{"formula": "diamond cubic Si", "case": "N–Au complex (N_Si–Au_Si), charge 0, spin 1, about C3v symmetry, nucleus: Si with 4 Si at 2.35 to 2.36 Å, 7.7 Å from the atom with the most spin, mean of 6 alike", "xc": "DD-PBE0 on HSE06 geometries", "remark": "the ground state is unsure", "atomic spin population (Voronoi partitioning) [electrons]": 0.016}